| crystal | symmetry | system | theory | result |
|---|---|---|---|---|
| Ba₂HfTaO₆ | No. 123 | (110) biaxial strain, ε = +2% | BEEF-vdW | density of states within about 0.2 eV of the Fermi energy 0.268 states/eV per atom; strain energy per atom 11.10 meV per atom; average in-plane stress (tensile positive) 6.140 GPa |
| PbFCl-type GdOCl | - | -1.5% axial strain in the [001] direction | GAM | total magnetic moment per atom 2.33 μB/atom |
| MgZrCoIn | P42/mmc | - | PBEsol | cell volume per atom 17.3 Å³/atom |
| BaAuGe3 | I4mm | - | HSE06 | theoretical band gap 0.00 eV |